Calculated properties

| Compound | Space group | System | Functional | Remark | Result |
|---|---|---|---|---|---|
| organosilicate glass (SiCOH) with CH2 as a quarter of its bridges (modelled as Si32C16O48H32) | - | reaction Si-O + HBr → Si-Br + H-O of one molecule with one Si-O bond, at one 1.63 Å bond picked for a low transition state, with the attacked Si bonded to 3 O and 1 C, and the leaving O to 2 Si at an angle of 130° to the bond, at the transition state | r2SCAN+rVV10 | the glass is a bond-switching model; the attacked bond doesn't fully break | distance from the attacked Si to the leaving O 1.86 Å; distance from the attacked Si to the molecule's Br 2.69 Å; distance from the molecule's Br to the transferred H 2.03 Å; distance from the leaving O to the transferred H 1.00 Å |
| Al | Fm-3m | randomly placed interstitial B atoms, 2.9 per 100 lattice sites | DFT (PBEsol) | - | density 2.75 g/cm³; volume change from the perfect crystal with as many sites (uncertain by 0.5 points or more) 1.8 % |
| Si(100)-(2×1), with one H on each dimer atom | - | etch step (*Ge)(*Si)(*SiH)SiF + HF(g) → (*Si)(*SiH)SiF2 + *GeH (HF breaking the Si-Ge back bond; Ge in place of one of the site's Si neighbours), 1.18 nm² cell | r2SCAN+rVV10 | this method missed its lab check on barriers | activation barrier (from the adsorbed state) 1.48 eV; transition-state energy (relative to the separated reactants) 1.10 eV; reverse barrier 1.82 eV |
| CH3N adsorbed on Si-terminated C49-TiSi2(021) (axes a < c < b) | - | - | optB88-vdW//rev-vdW-DF2 | the same calculation in rev-vdW-DF2 missed its lab check | formation energy (against CH4(g), NH3(g) and H2(g)) -0.11 eV |
| free pair of neutral cesium and rhenium atoms | - | lowest electronic state found, relative to the separate atoms | scalar-relativistic Hartree-Fock | not checked against measurements; lacks spin-orbit coupling, which matters here | interaction energy (1.2 Å apart) 148.0 eV; interaction energy (1.3 Å apart) 99.87 eV; interaction energy (1.4 Å apart) 67.91 eV; interaction energy (1.5 Å apart) 46.69 eV; interaction energy (1.6 Å apart) 32.45 eV; interaction energy (1.8 Å apart) 16.26 eV |
| a-HfO$_{2}$ with an OH site density of 6.7 sites/nm² | - | HfCl4 adsorbed on a full inhibitor layer of 2,2,6,6-tetramethyl-3,5-heptanedione (enol) (bound by Hthd + OH* → C11H19O2* + H2O; 1.7 per nm²), less one molecule per cell,, 1.19 nm² cell | optB88-vdW//r2SCAN+rVV10 | not checked against measurements; one patch of a glass that a learned potential made | molecular adsorption energy (negative if bound) -2.49 eV |
| polar orthorhombic (Pca21) HfO$_{2}$ with Sb on 18.8% of the cation sites and compensating vacancies on 4.69% of the O sites | - | stress-free, one quasi-random Hf26Sb6O61 cell, lowest unconstrained path found for polarization reversal in 32 formula units | r2SCAN+rVV10 | - | volume per cation site (at the transition state) 34.61 Å³; calculated band gap (at the transition state) 2.9 eV |
| otherwise clean AlN(10-10) | - | reaction In(CH3)3(g) + NH2* → NH(In(CH3)2)* + CH4(g) (exchange with a surface group; the two bonds swap partners) at a surface Al atom, a neighbouring N bears H, 1.23 nm² cell | rev-vdW-DF2//r2SCAN+rVV10 | not checked against measurements; other bonds change too; the reference surface relaxed to a lower form; the surface rearranged as it relaxed | reaction energy (from the separated reactants to the separated products) -1.48 eV; reaction energy (from the separated reactants to the adsorbed products, before desorption) -1.71 eV; desorption energy of the gaseous product 0.22 eV |